Simulation summary

r2SCAN meta-GGA run on RhPd5In6 (Cmmm, orthorhombic) finished: ρλ along the worst axis = 11.6 ×10⁻¹⁶ Ω m²
r²SCAN+rVV10 run on C7H5NdO7S (P-1) finished: hole effective mass m_h* at 13° from [010] = 5.8 m₀, hole effective mass at 19° from the a axis = 11 m₀, hole eff. mass (17° from ab-plane normal) = 26 m₀
r2SCAN meta-GGA run on UPtGa (P-62m) finished: G-modulus = 50.7 GPa, Young's modulus of elasticity = 134 GPa, Poisson coefficient = 0.32, density ρ = 14 g/cm3, bulk modulus (K) = 123 GPa, universal anisotropy index A^U = 0.22
r²SCAN + SOC run on Ba2HfO4 (Pbam, orthorhombic) finished: spin-splitting energy ΔE (VB) = 0.00 meV, spin-splitting coefficient α_VB = 0.00 eV Å, conduction band spin-splitting energy = 0.00 meV, conduction-band spin-splitting coefficient α = 0.00 eV Å